Within GGA-PBEsol, a single Pd adatom on α-cristobalite SiO2(101) with 2.4 OSiMe3 and 2.4 OH per nm² (adsorption only, no surface reaction) (remark: the same calculation in r2SCAN+rVV10 missed its lab check; may include a change of the surface itself; an atom lies within the surface; rests on an intact structure that is metastable against reacting with the surface) is found to have an adatom binding energy E_b, free-atom reference (positive = bound) of 2.02 eV.
a parallel-plate capacitor of wurtzite-type Ga₀.₆₇Sc₀.₃₃N(0001) with both Ta(110) plates grounded (8 cation layers, ordered zigzag-chain alloy, bcc Ta electrodes lattice-matched to the film, monodomain) was studied in HSE06 band edges on the r²SCAN+rVV10 line-up (remark: this method missed its lab check; the electrode is strained by up to 6.4%; an interface reacted; rough, as the potential in the film isn't linear), where its E_C − E_F at the interface that the polarisation points away from equals 1.58 eV, its n-type SBH (polarization into the interface) equals 1.47 eV, its depth of the valence-band maximum below the electrode Fermi level (P away from the interface) equals 2.68 eV and its Φ_p (P pointing toward the interface) equals 2.79 eV.
A nitrogen–silicon defect pair (N_O–Si_Hf) in hafnon (HfO₄Si) (charge 0, spin 1/2, about Cs symmetry, nucleus: O with 1 Si at 1.63 Å and 2 Hf at 2.11 to 2.27 Å, 2.92 Å from the atom with the most spin, mean of 2 alike) was studied in PBEsol on HSE06 geometries (remark: the sign means little, as η is near 1), where its ¹⁷O quadrupole coupling constant equals -2.53 MHz.
the gas-phase dissociative electron attachment e⁻ + B(NH2)(NHtBu)2 → B(NHtBu)2⁻ + NH2 was studied in PBE0-D3(BJ)//ωB97X-D3(BJ) (remark: not checked against measurements), where its 0 K thermochemical limit for the reaction equals 4.92 eV.
Within optB88-vdW//rev-vdW-DF2, RhCl₃(ad) → RhCl₂(ad) + Cl(ad) on Al/Rh-terminated RhAl(110) precovered with 11.9 × 10¹⁴ H atoms/cm² (cell cross-section 1.01 nm^2) (remark: the same calculation in rev-vdW-DF2 missed its lab check on clean surfaces' barriers; it may split as it lands) is found to have an activation energy from the adsorbed reactant of 0.49 eV.
Within HSE, a gallium-vacancy complex (Ga_Si–V_Si) in c-Si (lowest-energy configuration for each charge state) is found to have a change in defect formation energy at -1.5% volumetric strain under hydrostatic deformation, charge state 0 of -91 meV, a change in defect formation energy at +1.5% volumetric strain under hydrostatic deformation, charge state 0 of 60 meV, a ΔE_f at -2% biaxial strain in the (001) plane, lowest-energy defect orientation, q = 0 of -410 meV, a ΔE_f at +2% biaxial strain in the (001) plane, lowest-energy defect orientation, q = 0 of -25 meV, a formation enthalpy change of the defect in charge state 0 with uniaxial loading along [110] to -1% strain, preferred orientation of -139 meV and a formation enthalpy change of the defect in charge state 0 with uniaxial loading along [110] to +1% strain, preferred orientation of -23 meV.
Within r²SCAN, a Ga atom (bonded to 5 O; to 6 O without the defect; 2.33 Å from the defect) at an O vacancy holding two H (charge +2; as one H on metal and a hydroxyl; the missing O was bonded to 3 Ga; nearest metals Ga at 2.0 Å, Ga at 2.1 Å, Ga at 2.3 Å, Ga at 2.8 Å and Ga at 3.1 Å) in amorphous In-Ga oxide (In:Ga = 1:2) (remark: not checked against measurements; a learned potential made the glass; without the cell's charged background, about 0.2 eV higher per unit of positive charge; with the core hole its sign may differ) is found to have an initial-state Ga 1s core-level shift (CLS) from the mean Ga binding energy in the defect-free film of 0.21 eV and an initial-state Ga 1s core-level shift (CLS) from the same atom's binding energy in the pristine structure of 0.15 eV.
cyclo[C(CHCH)CH(O)CHCHCH]* + O* → cyclo[C(CHC)CH(O)CHCHCH]* + OH* on Rh(100) was studied in RPBE//rev-vdW-DF2, where its energy barrier measured from the isolated adsorbed reactants equals 0.85 eV.
A lithium–vacancy defect pair (Li_Zn–V_Zn) in zincite (OZn) (charge -1, spin 1, about C1 symmetry, nucleus: Zn with 4 O at 1.93 to 2.01 Å, 3.97 Å from the atom with the most spin) was studied in r²SCAN on HSE06 geometries (remark: the isotropic part lacks core polarization), where its a_iso(⁶⁷Zn) equals -9.03 MHz and its Zn-67 anisotropic HFCC A_dip (A∥ = A_iso + 2A_dip) equals 1.26 MHz.
Within harmonic transition-state theory on r²SCAN+rVV10//rev-vdW-DF2, the reaction Ti(C₆H₆)₂* → Ti(C₆H₆)* + C₆H₆* on Si-terminated C54-TiSi₂(111) precovered with 7.7 CH₃ per nm² (cell cross-section 1.82 nm^2) (remark: the same calculation in rev-vdW-DF2 missed its lab check on clean surfaces' barriers; the surface itself rearranges; may be too fast, as any rise to the separated fragments isn't counted) is found to have a lg(k_fwd/s⁻¹) at 200 °C of -5.5, a lg(k_fwd/s⁻¹) at 300 °C of -2.3, a lg(k_fwd/s⁻¹) at 400 °C of -0.1 and a base-10 logarithm of the reaction probability per incident gas molecule at 300 °C, if not blocked by the layer of -14.2.
interstitial H in the SiO₂/Si(110) interface region (distance to interface 1 = 4.4 Å, in a-SiO₂, CN(O) = 1 at q = +1, CN(Si) = 1 at q = -1) was studied in TASK (remark: one site in one model; one charge is only metastable; its rebonding leaves an atom further out short of a bond; its depth differs with its charge; the same calculation in HSE06 missed its lab check), where its trap energy E_T − E_V for the +1/-1 transition, referenced to the Si valence band equals -0.10 eV.
A C atom (in C8H21HfO4; bonded to 3 H and C; C-C 1.51 Å) of reacted Hf(OEt)4 (turned into C8H21HfO4 (with H from the slab, on Ru)) on 1 ML H(fcc)/Ru(0001) (adsorbate coverage of 0.63 per nm²) was studied in r²SCAN+rVV10 (remark: other products may be lower), where its r(C-H) equals 1.09 angstrom and its Δz above the uppermost heavy atom of the adsorbate-free surface equals 5.1 angstrom.